First-principles data

Within r2SCAN, BaEuCu2Se2F2 (space group P4mm, No. 99) is found to have a mean electron effective mass of 0.32 m_e.

Within r2SCAN+U, FrNi(CO3)2 (space group R-3, No. 148) is found to have a sizes of spin moments (with spin-orbit coupling, Ni) of 1.57 μB and a net spin moment (with spin-orbit coupling) of 1.00 μB per formula unit.